HSE06 ΔSCF on r2SCAN geometries gives a pair made of phosphorus on the silicon site and aluminum on the silicon site in zircon-type hafnium orthosilicate (charge 0, atom: O with 1 P at 1.55 Å and 2 Hf at 2.20 to 2.36 Å, 1.5 Å from the defect) (remark: such values missed their lab check) a ΔBE(O 1s) vs. defect-free bulk of 1.15 eV.
DFT-r2SCAN gives BP:Se (F-43m, [Se] = 1.3×10²¹ cm⁻³, 3.12% of the P sublattice) (regularly spaced neutral dopants, constrained to the pristine r2SCAN cell) (remark: not checked against measurements) a spin–orbit coupling (SOC) contribution to the Fermi level position above the conduction band bottom for rigid-band filling of the pure host to the same electron density of 0.000 eV.
DFT-r2SCAN predicts that Pt on C's site in C (Fd-3m) (in its lowest form at each charge) has a charge-state -1 relaxation volume, Fermi level pinned to the valence band edge of 15.5 Å³, a trace of the relaxation volume tensor for q = -1, E$_F$ at the CBM of 14.7 Å³, a rate of change of the formation energy with equibiaxial tensile strain in (001), charge -1, Fermi level at the top of the valence band of -779 meV/% and a ∂E$_{form}$/∂ε for [110] uniaxial loading with free lateral relaxation, tensile strain positive, charge -1, Fermi energy at the VBM of -384 meV/%.
rev-vdW-DF2 gives Al(dmap)Cl adsorbed on Al-terminated NiAl(100) (dmap: 1-dimethylamino-2-propoxide) a Bader charge on the adsorbate (net) of -0.87 e, a ΔWF on adsorption, 1.0 nm² per adsorbate of -1.67 eV and a maximum harmonic vibrational wavenumber of the adsorbate of 3049 cm-1.
DFT-PBEsol predicts that orthorhombic Pbcn Hf$_{0.5}$Zr$_{0.5}$O$_2$ (in-plane cell vectors of the polar phase's (101) plane scaled by +2% biaxial strain, own orientation of lowest energy, one special quasi-random Hf$_{16}$Zr$_{16}$O$_{64}$ cell) (remark: not checked against measurements) has a smallest of the three pseudocubic lattice parameters of 4.987 Å, a second-longest pseudocubic lattice parameter of 5.135 Å and a longest pseudocubic axis of 5.605 Å.
r2SCAN+rVV10 gives a 5-atom Zn cluster on monolayer MoTe2 (unreacted with the surface) (remark: this method missed its lab check) an energy of the heaped or upright form relative to the flat-lying form of 0.16 eV.
optB88-vdW//rev-vdW-DF2 gives CH$_3$CH$_2$OH(ads) → CH$_3$CHOH(ads) + H(ads) on MeCp-covered Rh(111) (1.9 MeCp/nm²) (supercell area of 1.57 nm²) (remark: the same calculation in rev-vdW-DF2 missed its lab check on clean surfaces' barriers; any barrier to entering the layer is left out) a transition-state energy relative to the gas-phase reactant of 0.02 eV.
B3LYP-D4/C-PCM predicts that water-mediated cleavage of the Si-O bond of Si(C$_6$H$_5$)(OH)$_2$-OSiH$_3$ in the aqueous phase (cluster stand-in for a low-k film or silane monolayer) (microsolvated by 3 additional waters, in pure water, associative channel) (remark: this method missed its lab check) has a free energy rise between the two structures that determine the ωB97M-V barrier (25 °C) of 95.4 kJ/mol.
DFT (LDA) predicts that the Ruddlesden-Popper phase Sr$_5$Ti$_4$O$_{13}$ with 2 K-for-Sr and 2 Ta-for-Ti substitutions per 2 formula units (lowest-energy ordering found, zero-stress cell, space group C2, in-plane axes of the ideal RP cell labeled a ≤ b, single domain at 0 K under fixed strain) (remark: the same calculation in r2SCAN+rVV10 missed its lab check; functionals disagree over twofold along one direction; the cell is polar, so this may be a frozen ferroelectric's response) has an isotropic average of the static dielectric tensor of 110, an ε$_a$(0) of 153, a b-axis static dielectric constant of 154 and a static dielectric constant along c of 23.8.
HISS predicts that a pair made of a silicon vacancy defect and antimony on the silicon site in zinc-blende SiGe (F-43m) (ordered alloy, total magnetic moment 0 μB for q = +1 and 1 μB for q = 0) (remark: the same atoms are lower as another defect; a lower electronic state was found; the spin is unsure; such values missed their lab check) has an emission FWHM at 0 K for electron capture in charge state +1 of 0.10 eV and a photoluminescence linewidth at 0 K for recombination of a valence-band hole with the defect in charge state 0 of 0.09 eV.
LAK on r2SCAN geometries predicts that an O atom (bonded to 2 In and 1 Ga; 2.93 Å from the defect) at an O vacancy holding one H (charge -1; as H on metal; the missing O was bonded to 2 In and 1 Ga; nearest metals Ga at 1.5 Å, In at 2.0 Å, In at 2.6 Å, In at 3.2 Å and Ga at 3.2 Å) in amorphous indium gallium oxide with an atomic In:Ga ratio of 2:1 (remark: such values missed their lab check; a learned potential made the glass; it may ionize in a larger cell; metals trap two of the electrons, and in HSE06 such forms are almost never as stable as charge +1) has a ¹⁷O C_Q of 5.45 MHz.
HSE06 on r2SCAN geometries gives a Ga atom (bonded to 5 O; 3.98 Å from the defect) at an O vacancy (charge +2; the missing O was bonded to 1 In, 1 Ga and 1 Zn; nearest metals Zn at 2.3 Å, In at 2.4 Å, Ga at 2.6 Å, In at 3.0 Å and In at 3.2 Å) in amorphous In-Ga-Zn oxide (In:Ga:Zn = 2:3:1) (remark: such values missed their lab check; a learned potential made the glass; includes a lasting rearrangement of the glass) a NQCC C_Q for Ga-71 of 9.5 MHz.
optB86b-vdW on r2SCAN geometries predicts that ruthenium on the hafnium site in cubic hafnium monocarbide (HfC) (Fm-3m) (remark: not checked against measurements) has a solution energy of Ru relative to bulk Ru and bulk Hf of 4.17 eV.
HSE06 ΔSCF on r2SCAN+rVV10 geometries gives a surface Zr atom (bonded to 6 O, and to C of the adsorbate; 0.9 Å below the adsorbate-free surface's top heavy atom) beside intact adsorbed ZnEt2 on bare m-ZrO$_2$(-111) surface (surface concentration Γ = 0.75 nm⁻²) (remark: its lab check passed, but had no case like this; less sure for a transition metal in a compound) a Zr 3d5/2 CLS relative to the substrate component of -0.02 eV.
r2SCAN+rVV10 gives a single Zr adatom on the Al(110) surface (remark: this method missed its lab check on metal adatoms; the adatom is metastable, as it's lower once it enters or rearranges the surface) an adatom adsorption energy E$_{ads}$ (gas-phase atom as zero, negative if bound) of -5.333 eV.
PBEsol on HSE06 geometries predicts that a pair made of tungsten on the hafnium site and aluminum on the zirconium site in HZO (HfZrO$_4$) (Pc) (polar orthorhombic phase, Hf and Zr in alternate (001) planes, charge -3, spin 1, about C1 symmetry, nucleus: O with 1 Hf at 2.03 Å, 1 Zr at 2.08 Å and 1 W at 2.10 Å, 2.1 Å from the atom with the most spin) has a ¹⁷O isotropic hyperfine coupling constant of 2.73 MHz, a ¹⁷O dipolar hyperfine coupling T (A∥ = a$_{iso}$ + 2T) of 2.18 MHz and an integrated spin magnetization in the atom's Voronoi volume of 0.080 electrons.